Simulation summary

crystal & symmetry & case & functional & remark & result \\
\hline
LaNiGa3 & I4mm & - & r²SCAN & - & resistivity ρ at 300 K 23.1 μΩ cm \\
rhombohedral F$_{6}$PbTa & R$\bar{3}$ & - & HSE06 & - & cell volume per atom 20.2 Å^3/atom \\
trigonal Al$_{4}$AsN$_{2}$P & P3m1 & on the lattice of Ga4N2PAs & r²SCAN & - & DOS within ~0.2 eV of E$_{F}$ 0.047 states/eV per atom \\
orthorhombic As$_{3}$SSc$_{4}$ & Cmmm & -2% biaxial strain in the (001) plane & LDA & - & DOS within ~0.2 eV of E$_{F}$ 0.232 states/eV per atom; E(ε) − E(0) 10.51 meV/atom; average in-plane stress (tensile positive) -4.557 GPa \\
In2SeS & R3m & - & GAM & doubtful: it relaxed to a cell whose proportions differ from the given one's by over 8% & electron effective mass 0.13 mₑ \\
tetragonal Pd$_{5}$Se$_{2}$Sn & I4/mmm & +3% biaxial strain in the (001) plane, other dimensions held & GAM & - & theoretical band gap 0.00 eV \\
orthorhombic N$_{3}$Sc$_{2}$Zr & Immm & -0.5% uniaxial strain along [010] & HSE12s & - & DOS within ~0.2 eV of E$_{F}$ 0.158 states/eV per atom; E(ε) − E(0) 0.417 meV/atom; axial stress under uniaxial loading (tensile positive) -2.351 GPa \\
SiSe2 & P3221 & - & r²SCAN & - & lowest zone-center optical phonon frequency (negative if imaginary) 36.28 cm-1; mean electronic dielectric constant ε$_{∞}$ 6.698; direction-averaged n(0) 2.588; n$_{e}$ − n$_{o}$ 0.203 \\
tetragonal AgCuPbSiTe$_{4}$ & I$\bar{4}$ & - & r²SCAN & - & theoretical direct band gap 1.141 eV \\
cubic Fe$_{2}$GaMn & Fm$\bar{3}$m & - & PBEsol & not the ground state & DOS within ~0.2 eV of E$_{F}$ 0.420 states/eV per atom; avg. Fermi velocity v$_{F}$ 1.684 10⁵ m/s; electron spin polarization in an energy window around E$_{F}$ 75.41 %; largest atomic spin magnetic moment 2.320 μ_B \\
orthorhombic CdTe$_{6}$Zn$_{5}$ & Pmm2 & - & PBEsol & - & lowest zone-center optical phonon frequency (negative if imaginary) 33.04 cm-1; mean phonon thermal conductivity κ$_{ph}$ at a temperature of 300 K 8.427 W/(m K); average lattice thermal conductivity of the isotopically pure crystal at 300 K 8.619 W/(m K) \\
delafossite CuAlO2 & R-3m & +0.5% biaxial strain in the (10-10) plane & r²SCAN-L & - & theoretical band gap 2.03 eV \\
monoclinic Mg$_{2}$PbSe$_{4}$Sn & P2/m & - & PBEsol & - & lowest zone-center optical phonon frequency (negative if imaginary) 47.10 cm-1; mean phonon thermal conductivity κ$_{ph}$ at a temperature of 300 K 1.464 W/(m K); average lattice thermal conductivity of the isotopically pure crystal at 300 K 1.470 W/(m K) \\
orthorhombic CdPt$_{2}$Sr$_{2}$ & Immm & - & OFR2 & - & theoretical band gap 0.00 eV \\
hexagonal CsScTe$_{2}$ & P6$_{3}$/mmc & - & AK13 & - & electron effective mass 1.09 mₑ \\
ZrNb3C3 & R3m & - & PBEsol & - & bulk modulus B 231 GPa \\
TaRh2Cu & Fm-3m & - & r²SCAN-L & - & formation energy per atom -0.44 eV/atom \\
η-AuSn4 & Ccce & -0.8% uniaxial strain along [001] & r²SCAN & - & lowest zone-center optical phonon frequency (negative if imaginary) 32.73 cm-1 \\
hexagonal La$_{2}$O$_{6}$ScY & P$\bar{6}$m2 & - & MACE-MPA-0 (machine-learned potential) & - & cell volume per atom 20.0 Å^3/atom \\
monoclinic Br$_{4}$CdCl$_{2}$IrRb & C2 & +1.2% biaxial strain in the (100) plane & PBEsol & - & E(ε) − E(0) 0.578 meV/atom; average in-plane stress (tensile positive) 0.238 GPa \\
tetragonal Nb$_{4}$Ta$_{3}$ & I4/mmm & -1.6% biaxial strain in the (001) plane & r²SCAN & - & cell volume per atom 17.8 Å^3/atom \\
tetragonal Al$_{2}$N$_{3}$Sc & I$\bar{4}$m2 & +2% uniaxial strain along [001], other dimensions held & WC & - & theoretical direct band gap 2.310 eV \\
cubic Ca$_{2}$GeHg & Fm$\bar{3}$m & - & RPA@r²SCAN & - & formation energy per atom -0.57 eV/atom \\
tetragonal ordered MgS$_{0.2}$Se$_{0.8}$ & I4/mmm & +1.5% biaxial strain in the (001) plane & evGW@r²SCAN & - & theoretical direct band gap 3.568 eV \\